Calculated properties

Task: estimate the MACE-MPA-0 (machine-learned potential) result for Ta at the Gd position (site 1 of 3) in B-gadolinium oxide (substituted fraction x = 1/12).
Answer: substitutional energy 3.26 eV

Q: What does DFT-PBEsol give for Sb at the Se position in stannite-type CZTSe (substituted fraction x = 1/16) (remark: doubtful)?
A: The substitutional energy is 1.25 eV.

Q: What does TM give for Ag at the Rh position in V-Rh-Ga compound V6RhGa (space group Pm-3) (substituted fraction x = 1/4) (remark: doubtful: it includes the strain energy of another functional's geometry)?
A: The substitutional energy is 2.56 eV.

Q: What does DFT-HSE06 give for Rh at the P position in silver thiophosphate (space group Pmn21) (substituted fraction x = 1/4)?
A: The substitutional energy is 1.92 eV.

Task: estimate the DFT-HSE06 result for Cd substituting for Cu in RbCu4Se3 (space group P4/mmm) (1 in 16).
Answer: substitutional energy -0.61 eV

Q: What does r2SCAN+rVV10 give for Ni at the vanadium position in zircon-type yttrium orthovanadate (substituted fraction x = 1/8)?
A: The substitutional energy is 9.56 eV.

Task: estimate the DFT-r2SCAN result for Se at the Ge position in Bi2Ge3O9 (space group P63/m) (substituted fraction x = 1/6).
Answer: substitutional energy 4.31 eV

Task: estimate the DFT-r2SCAN result for C at the N position (next to 1 Al and 3 In) in indium aluminum nitride InAlN2 (space group R3m) (substituted fraction x = 1/16).
Answer: substitutional energy 3.61 eV

Q: What does DFT-r2SCAN give for P substituting for Bi in rhombohedral BiAlO3 (space group R3c) (1 in 8)?
A: The substitutional energy is -0.11 eV.

Q: What does r2SCAN+rVV10+SOC give for Ge at the Pb position (site 1 of 3) in Pb4Sn4Se3Te5 (space group Cm) (substituted fraction x = 1/8) (remark: doubtful: it includes the strain energy of another functional's geometry)?
A: The substitutional energy is 0.90 eV.

Q: What does DFT-HSE06 give for B at the Fe position in rhombohedral bismuth ferrite (space group R3c) (substituted fraction x = 1/8) (remark: doubtful: it includes the strain energy of another functional's geometry)?
A: The substitutional energy is -0.98 eV.

Task: estimate the DFT-r2SCAN result for Cd substituting for Pt in PtTe2 (space group P-3m1) (1 in 9).
Answer: substitutional energy 1.18 eV